Simulation summary

Within r2SCAN meta-GGA, Au3Zn deposited on AlN(0001) is found to have an interfacial energy per unit area (γ_int) of 1.51 J/m².